DFT results

We ran r²SCAN+rVV10 with HSE06 band edges on the MoS₂(0001) (R3m)/CdBr₂(0001) (P6₃mc) [4H polytype] interface and found that its ΔEv (film relative to the substrate) is 2.37 eV and its ΔEc (film relative to the substrate) is -0.11 eV.
We ran DFT-HSE06 on the MgGeAs₂(100) (I4̄2d)/AlGaAs₂(001) (P4̄m2) [zincblende (100)] interface, fit 3 (remark: not checked against measurements) and found that its ΔEv (film relative to the substrate) is -0.08 eV and its ΔEc (film relative to the substrate) is -0.32 eV.
We ran r²SCAN+rVV10 with HSE06 band edges on the AlN(101̄0) (P6₃mc)/CaZn₂P₂(101̄1) (P3̄m1) interface and found that its ΔEv (film relative to the substrate) is -2.28 eV and its ΔEc (film relative to the substrate) is 1.87 eV.
When the CuI(110) (F4̄3m)/InP(110) (F4̄3m) interface is calculated with r²SCAN+rVV10 (remark: not checked against measurements), the ΔEv (film relative to the substrate) is 0.69 eV and the ΔEc (film relative to the substrate) is 1.17 eV.